Computed values

* gas-phase ion-pair formation e⁻ + CrO2Et2 → CrO2Et⁻ (rearranged) + C2H5⁺ + e⁻: r²SCAN-D4//ωB97X-D3(BJ) (remark: not checked against measurements; the double hybrid and the other functionals disagree) thermochemical threshold Eth(0 K) 8.26 eV